Simulation summary

| Crystal | System | Method | Remark | Result |
|---|---|---|---|---|
| freestanding HfO2 membrane with (111) faces and 6 cation layers, derived from the monoclinic P21/c polymorph | bare, doped with 2 Al for Hf and 1 O vacancy per 49 Å² cell, dopants in the middle layers | r2SCAN+rVV10 | not checked against measurements; the k-mesh can miss a band edge | ionisation energy I measured to the upper of the slab's two vacuum levels 7.18 eV; ionization potential (IP) at the face with the lower vacuum level 6.70 eV; electron affinity of the surface with the higher vacuum level 2.97 eV; electron affinity of the surface with the lower vacuum level 2.49 eV; theoretical E_gap (counting any surface states) 4.21 eV |
| GdScO3 perovskite | (111) film at +2% biaxial strain, space group P21/c | r2SCAN+rVV10 | not checked against measurements | average length of the bonds to gadolinium 2.358 Å; smallest nearest-neighbor distance around Gd 2.256 Å; effective CN of Gd atoms 5.9; max. Gd displacement from ideal site 0.36 Å; average length of the bonds to scandium 2.103 Å; smallest nearest-neighbor distance around Sc 2.074 Å |